DFT results

compound	space group	case	theory	remark	substitution energy [eV]
Nb4ZnC2P	P-6m2	Au substituting for Zn, 1 in 4	PBEsol	-	-0.2
L12 FePd3	-	tungsten dopant on an iron site, substitution level 1/8	r2SCAN+rVV10	doubtful: it includes the strain energy of another functional's geometry	0.5
Ti2In5	P4/mbm, No. 127	vanadium dopant on a titanium site, substitution level 1/8	PBEsol	-	0.9
BaCu2O4	I41/a	Cl substituting for O, 1 in 16	SevenNet-0 (machine-learned potential)	-	0.5
V2MoMn	P4/mmm, No. 123	iron dopant on a manganese site, substitution level 1/8	PBEsol	-	0.1
La2FeAlO6	C2/m, No. 12	zinc dopant on an aluminum site, substitution level 1/4	r2SCAN+rVV10	not the ground state; doubtful: it includes the strain energy of another functional's geometry	5.3
B2 IrAl	Pm-3m, No. 221	arsenic dopant on an iridium site, substitution level 1/16	PBEsol	-	3.3
ordered Mg0.25Hg0.5Zn0.25S	R3m, No. 160	indium dopant on a zinc site, substitution level 1/4	HSE06	doubtful: it includes the strain energy of another functional's geometry	1.2